* Rh2SnAs (P21/m): r2SCAN meta-GGA N(EF) with SOC 0.18 per eV per atom
* Ni14ZnSn (P4/mmm): r2SCAN meta-GGA N(EF) with SOC 1.08 per eV per atom
* V4W3Mo (Pmmm): r2SCAN meta-GGA N(EF) with SOC 0.77 per eV per atom
* YIn2Sn (I-4m2): r2SCAN meta-GGA N(EF) with SOC 0.44 per eV per atom
* Y4Te3 (I-43d): r2SCAN+rVV10 N(EF) with SOC 0.26 per eV per atom
* CuAu14In (Amm2): r2SCAN meta-GGA N(EF) with SOC 0.32 per eV per atom
* CuAuZn3 (P21/m): r2SCAN meta-GGA N(EF) with SOC 0.23 per eV per atom
* Ni2SnGe (Pbcm): r2SCAN meta-GGA N(EF) with SOC 0.49 per eV per atom